wurtzite BeO, Ir<sub>Be</sub> center
functional: DD-RSH-CAM
remark: spin-orbit coupling matters here, and is left out; less sure for a partly filled d or f shell; an unsure finite-size correction; the host's gap may be too wide
(−3/−5) charge transition level above the VBM: 9.80 eV
(−3/−5) charge transition level below the CBM: 1.86 eV

Hf_Mo+O_S complex, two substituents on neighbouring sites, in isolated free-standing monolayer 2H-MoS<sub>2</sub>
functional: dielectric-dependent range-separated hybrid r2SCAN
remark: such values missed their lab check
(+1/0) charge transition level above the VBM: 0.25 eV
(+1/0) charge transition level below the CBM: 2.50 eV
(+1/0) transition level referenced to vacuum: -6.41 eV
(0/−1) charge transition level above the VBM: 1.21 eV
(0/−1) charge transition level below the CBM: 1.54 eV
(0/-1) transition level referenced to vacuum: -5.45 eV

GaAlSb2 (space group P-4m2), Zn on Ga's site, an ordered alloy
functional: DD-RSH-CAM + a hydrogenic model with r2SCAN's band mass
remark: spin-orbit coupling matters here, and is left out; this method missed its lab check
(0/−1) charge transition level above the VBM: 0.02 eV
(0/−1) charge transition level below the CBM: 1.14 eV

stibnite Sb<sub>2</sub>S<sub>3</sub> (space group Pnma), F<sub>i</sub> center
functional: HSE06
remark: a lower state may be missing; an unsure finite-size correction; the guest may have taken a host atom's site; this method missed its lab check
(+5/+3) charge transition level above the VBM: 0.49 eV
(+5/+3) charge transition level below the CBM: 1.34 eV

Ga3AlP4 (space group P-43m), interstitial N, an ordered alloy
functional: G0W0@r2SCAN + r2SCAN relaxation energies
remark: a lower state may be missing; a charge may not be stable; not converged with the cell's size; not checked against measurements
(+2/+1) charge transition level above the VBM: 0.00 eV

GaN, S<sub>N</sub>–H<sub>i</sub> complex, in its lowest form at each charge
functional: DD-r2SCAN
remark: the pair may not be bound; not checked against measurements
(+2/0) charge transition level above the VBM: 2.38 eV
pressure coefficient of the (+2/0) transition level relative to the valence band maximum: -3 meV/GPa
pressure coefficient of the (+2/0) transition level relative to the conduction band, as depth below the CBM: 41 meV/GPa

C (space group Fd-3m), Pt on C's site, in its lowest form at each charge
functional: DD-r2SCAN
remark: the spin is unsure
(0/−1) charge transition level above the VBM: 3.85 eV
pressure coefficient of the (0/-1) transition level relative to the valence band maximum: 5 meV/GPa
pressure coefficient of the (0/-1) transition level relative to the conduction band, as depth below the CBM: 0 meV/GPa

β-Si3N4 (space group P63/m), interstitial Ta, net spin 1 μB at charge 0 and 0 μB at charge -1, in a metastable form at charge -1
functional: DD-r2SCAN
remark: one charge is never the lowest (negative U)
(0/−1) charge transition level above the VBM: 5.96 eV
(0/−1) charge transition level below the CBM: 0.99 eV

tetragonal ZrSiO<sub>4</sub> (space group I4<sub>1</sub>/amd), Cr<sub>Si</sub> center
functional: DD-RSH-CAM
remark: less sure for a partly filled d or f shell; this method missed its lab check
(+2/+1) charge transition level above the VBM: 1.29 eV
(+2/+1) charge transition level below the CBM: 6.71 eV
(+1/0) charge transition level above the VBM: 1.93 eV
(+1/0) charge transition level below the CBM: 6.07 eV
(0/−1) charge transition level above the VBM: 4.08 eV
(0/−1) charge transition level below the CBM: 3.92 eV

alpha-quartz SiO<sub>2</sub> (space group P3<sub>2</sub>21), C<sub>O</sub>–K<sub>i</sub> complex, net spin 1 μB at charge +2 and 2 μB at charge +1, in a metastable form at charge +1
functional: DD-r2SCAN
remark: it has rearranged away from the named sites
(+2/+1) charge transition level above the VBM: 3.01 eV
(+2/+1) charge transition level below the CBM: 7.57 eV

an adatom of Sc on free-standing monolayer 2H-MoTe2
functional: rev-vdW-DF2
remark: the same atoms are lower as another defect; such values missed their lab check
(+1/0) charge transition level above the VBM: 0.62 eV
(+1/0) charge transition level below the CBM: 0.49 eV
(+1/0) transition level referenced to vacuum: -4.46 eV

cubic ordered In<sub>0.25</sub>Al<sub>0.75</sub>P (space group P-43m), Ir<sub>In</sub> center, an ordered alloy
functional: DD-RSH-CAM
remark: spin-orbit coupling matters here, and is left out; less sure for a partly filled d or f shell; a charge may not be stable
(−1/−2) charge transition level above the VBM: 2.52 eV
(−1/−2) charge transition level below the CBM: 0.03 eV

tetragonal ordered AlSb<sub>0.5</sub>As<sub>0.5</sub> (space group P-4m2), Ru<sub>Al</sub> center, an ordered alloy
functional: G0W0@r2SCAN + r2SCAN+rVV10 relaxation energies
remark: spin-orbit coupling matters here, and is left out; less sure for a partly filled d or f shell; not converged with the cell's size; not checked against measurements
(+1/0) charge transition level above the VBM: 0.65 eV
(0/−1) charge transition level above the VBM: 1.29 eV

alpha-quartz GeO<sub>2</sub> (space group P3<sub>1</sub>21), Y<sub>Ge</sub> center, net spin 1 μB at charge 0 and 0 μB at charge -1
functional: DD-r2SCAN
remark: the same atoms are lower as another defect
(0/−1) charge transition level above the VBM: 3.15 eV
(0/−1) charge transition level below the CBM: 4.68 eV

B-Nb2O5 (space group C2/c), Pt on Nb's site
functional: G0W0@r2SCAN + r2SCAN relaxation energies
remark: spin-orbit coupling matters here, and is left out; less sure for a partly filled d or f shell; a lower state may be missing; a charge may not be stable; the host's gap is unsure; not converged with the cell's size; not checked against measurements
(−1/−2) charge transition level above the VBM: 3.77 eV

zinc-blende GaAs (space group F-43m), O on As's site next to a vacancy of As, net spin 1 μB at charge -1 and 0 μB at charge -2, in a metastable form at charge -1
functional: HSE06
remark: one charge is never the lowest (negative U); the same atoms are lower as another defect
(−1/−2) charge transition level above the VBM: 1.06 eV
(−1/−2) charge transition level below the CBM: 0.29 eV